Within HSE06 on r²SCAN geometries, an O atom (bonded to 1 In, 1 Ga and 1 Zn; 3.17 Å from the defect) at an O vacancy holding two H (charge 0; as two H on metals; the missing O was bonded to 2 In and 2 Zn; nearest metals In at 1.9 Å, In at 2.2 Å, Zn at 2.3 Å, Zn at 2.3 Å and Ga at 3.4 Å) in amorphous InGaZnO$_4$ with a low mass density of 5.24 g cm⁻³ (remark: such values missed their lab check; a learned potential made the glass; the sign means little, as η is near 1) is found to have a quadrupole coupling C_Q of ¹⁷O of 3.02 MHz.